| Crystal | Symmetry | System | Functional | Result |
|---|---|---|---|---|
| NaAl3Si2F18 | P-3m1 | - | r2SCAN | shear modulus 24 GPa; Young's modulus 55 GPa |
| Ca11AgCo8Ge12O48 | C2 | - | r²SCAN+U | bulk modulus 137 GPa |
| Ba2AlSe3 | R-3c | neutral Se vacancy, Se-rich | r²SCAN+rVV10 | formation energy 3.6 eV |
| Rb2Si4O9 | P63/m | - | r2SCAN | electronic permittivity by r2SCAN 2.69 |
| Ba2CaCrO6 | P21/m | - | r²SCAN+U | formation energy -2.7 eV per atom |
| NaSr23B8N24 | P4/mmm | - | r2SCAN | bulk modulus 71 GPa |
| InAlO3 | P63/mmc | - | a search for surface states (r²SCAN) | theoretical reach of empty surface states into the gap 0.57 eV; theoretical reach of filled surface states into the gap 0.64 eV; theoretical part of the gap that surface states fill 1.21 eV |
| YScS3 | Pnma | - | r2SCAN | formation energy -2.3 eV per atom |
| KCa6Bi2SeCl5 | I4mm | - | r2SCAN | formation energy -2.0 eV per atom |
| BaMn15S16 | R-3m | - | HSE06 | density 4.13 g/cm³; energy above competing phases 96 meV/atom |
| Ti5Hg3B4CN | P3m1 | - | r2SCAN | density 8.85 g/cm³; energy above competing phases 42 meV/atom; cohesive energy 5.33 eV/atom; states at Fermi level 0.34 per eV per atom |
| GeMo2O5 | C2/c | - | r²SCAN+U | volume 11 Å³ per atom |
| Cu2AlSi2As3Se2 | Imm2 | - | HSE06 | theoretical band gap 0.7 eV |
| FeNiGe | F-43m | - | r2SCAN | largest atomic moment 3.27 μB; magnetisation 1.07 T; size of the spin polarisation at Fermi level 4 %; lead of parallel spins over the best other order 34 meV per magnetic atom |
| Bi3SeBr7 | P3m1 | - | r2SCAN | volume 36 Å³ per atom |
| Sc3HfSiO4(AsO4)3 | P-4m2 | - | r2SCAN | bulk modulus 179 GPa |